Computed values

* MnPt2 (Pnma, no. 62): MACE-MPA-0 (machine-learned potential) shear modulus (Hill average) 74.52 GPa, Young's modulus (Hill average) 198.8 GPa, Poisson's ratio (Hill average) 0.334, longitudinal speed of sound in a polycrystal 4.294 km/s, transverse speed of sound in a polycrystal 2.146 km/s, elastic Debye temperature 289.2 K